Computed values

Crystal  Symmetry  System  Theory  Remark  Result  experiment
Hf3Zn  Pm-3m, no. 221  -  LDA  -  ΔHf -0.12 eV atom⁻¹  -
HgNScZr2  P4/mmm, no. 123  -  r²SCAN  -  density of states within about 0.2 eV of the Fermi energy 0.554 states/eV per atom  -
AuCoNSr2  P4/mmm, no. 123  -  HSE06  -  calculated band gap Eg 0.00 eV  -
I2Rb  I4/mmm, no. 139  -  r²SCAN+D3(BJ)-ATM+SOC  -  average volume per atom 48.3 Å3/atom  -
AlCuInLiSTe3  P1, no. 1  -  r²SCAN  -  average volume per atom 27.3 Å3/atom  -
BaIn2  Fd-3m  -  HSE06  -  calculated band gap Eg 0.00 eV  -
B3GaN2P2  Imm2, no. 44  -  r²SCAN+D4  -  calculated minimum direct energy gap 1.325 eV  -
CaCdCu4  F-43m, no. 216  with the lattice vectors of CaCu4In  r²SCAN  -  density of states within about 0.2 eV of the Fermi energy 0.554 states/eV per atom  -
ZnY2ScN  P4/mmm  -  vdW-DF2  -  density of states within about 0.2 eV of the Fermi energy 0.769 states/eV per atom  -
C2N2S2Sn  P-1, no. 2  -  HSE06+BSE  -  binding energy Eb of the lowest-energy direct exciton 0.547 eV; lowest bright exciton energy 2.696 eV; index of refraction at 589 nm (excitons included) 2.694  -
CuGaC4PN3  R3m  -  r²SCAN+D3(BJ)-ATM  -  calculated band gap Eg 3.26 eV  -
Al3Ir2Sc  P6/mmm, no. 191  -  BLYP  doubtful: it includes the strain energy of another functional's geometry  ΔHf -0.83 eV atom⁻¹  -
C15 Cr2Ti  -  -  r²SCAN  -  density of states within about 0.4 eV of the Fermi energy 0.587 states/eV per atom  -
YScIn6  P4/mmm  -  optB88-vdW  -  density of states within about 0.2 eV of the Fermi energy 0.606 states/eV per atom  -
AlB4P5  R3m, no. 160  -  HISS  doubtful  calculated band gap Eg 0.67 eV  -
ordered Hg0.8Cd0.2Te  I-4m2, no. 119  -  GGA-PBEsol  -  lowest Γ-point phonon frequency excluding acoustic modes (imaginary reported as negative) 19.58 cm^-1  -
AgCaLaY  P4mm, no. 99  -  LDA  doubtful  mean carrier speed at the Fermi energy 2.678 10⁵ m/s  -
Cu2TiY  P4/mmm, no. 123  -  HSE06  doubtful  lowest Γ-point phonon frequency excluding acoustic modes (imaginary reported as negative) 121.1 cm^-1  -
AgBaH6Ir  F-43m, no. 216  with the lattice vectors of NaBaIrH6  r²SCAN  without LO-TO splitting  highest Γ-point phonon frequency 2025 cm^-1  -
Br3ClFr6H2  Cm, no. 8  -  r²SCAN  -  average volume per atom 45.2 Å3/atom  -
O2Te  Fdd2, no. 43  +3% (001) biaxial strain  rVV10  -  calculated band gap Eg 2.80 eV  unstrained O2Te (amorphous): optical gap = 3.79 eV (UV optical absorption)
AlCaCu  P4/nmm, no. 129  with the lattice vectors of CaPtAl  GGA-PBEsol  -  room-temperature resistivity 11.5 μΩ·cm  -
BNiRh2Y  P4/mmm, no. 123  uniaxial strain ε = -1% along [100]  r²SCAN  without LO-TO splitting  highest Γ-point phonon frequency 542 cm^-1  -
AgO2Sr  P4/mmm, no. 123  uniaxial strain ε = -0.8% along [001]  HISS  without LO-TO splitting  highest Γ-point phonon frequency 574 cm^-1  -
Sc2S3  R-3  at 0.5 GPa  r²SCAN  -  static εr 18.5  -
Na3S2Se2V  Cmm2, no. 35  -  r²SCAN+D3(BJ)-ATM  -  maximum zone-centre phonon frequency ω_max of the modelled cell 487.1 cm^-1  -
B2BaGeO6  R-3, no. 148  -  GGA-PBEsol  -  lowest Γ-point phonon frequency excluding acoustic modes (imaginary reported as negative) 99.94 cm^-1; direction-averaged optical dielectric constant 3.353; n∞ (orientational average) 1.831; ne − no -0.111  -
CsI6LaTl2  R3, no. 146  -  SCAN  -  hole effective mass mh* harmonically averaged over directions 1.089 mₑ  -
CdGe2P4Si  Fmm2, no. 42  -  GGA-PBEsol  -  density of states within about 0.2 eV of the Fermi energy 0.126 states/eV per atom; Voigt–Reuss–Hill shear modulus 32.19 GPa; Young's modulus E in the Hill approximation 81.56 GPa; Hill-averaged Poisson ratio 0.267; polycrystalline longitudinal sound velocity 4.853 km s⁻¹; isotropic aggregate VS 2.737 km s⁻¹  -
BaCaNi  P21/m  -2% uniaxial strain along [100]  GGA-PBEsol  without LO-TO splitting  highest Γ-point phonon frequency 184 cm^-1  -
GaGe  P4/nmm, no. 129  -  GGA-PBEsol  -  ΔHf 0.15 eV atom⁻¹  -
AuPt6Sb  Fm-3m, no. 225  -  SCAN+rVV10  -  density of states within about 0.2 eV of the Fermi energy 0.794 states/eV per atom  -